Simulation summary

At the r2SCAN level, TiPtAuLi (space group I-4m2, tetragonal) (in the unit cell of TiPtAuCu) (remark: without LO-TO splitting) shows a maximum zone-center phonon frequency (no LO-TO splitting) of 447 1/cm.
According to PBEsol, Zr4CuPdAs6 (space group I-42m, tetragonal) has a S-wave velocity of the polycrystalline material of 2.544 km s⁻¹ and a Θ_D (elastic) of 323.4 K.